Simulation summary

[r²SCAN] CrV2Te4 in Cm, monoclinic: Vzz at the Cr nucleus = -0.90 ×10²¹ V/m², asymmetry parameter of the electric field gradient at Cr = 0.13, modulus of the chromium nuclear quadrupole coupling e²Qq/h = 3.28 MHz, Cr NQR frequency ν_NQR (highest line) = 1.64 MHz